amorphous InGaZnO4 (cooled at 270 K/ps), O atom (neighbours Ga at 1.87 Å (which has 4 O), Ga at 1.88 Å (4 O), In at 2.20 Å (6 O)), defect-free, quenched sample 2, 1 eV broadening, energy scale calibrated to ZnO's measured peak by LAK with a full core hole on r²SCAN geometries (remark: such values missed their lab check; a learned potential made the glass) → O K-edge onset energy (σ = 0.25 Mb) 532.44 eV, absorption-weighted mean photon energy ⟨E⟩ at the O K edge from 528 to 548 eV 538.35 eV, 1st peak energy in O K-XANES (of 3 peaks) 534.6 eV, O K-edge XAS peak position (peak 2 of 3) 538.2 eV, oxygen K-edge NEXAFS peak position (3rd peak out of 3) 547.2 eV